Calculated properties

Within HSE06, trigonal Sn2CuCo (#164) is found to have an atomic volume of 17.6 Å³/atom.